Compound  Symmetry  System  Method  Remark  Defect concentration for a 10% reduction in lattice thermal conductivity at 300 K [cm^-3]
4H-SiC  P63mc  P on Si's site, 4H polytype, quasi-cubic (k) Si site, charge +1, no free-carrier scattering, averaged over directions  PBEsol (partly with r2SCAN force constants) + T-matrix and Boltzmann transport  the same calculation in r2SCAN missed its lab check on dopants that give free carriers; the defect's scattering is probably a little low  2.9e+20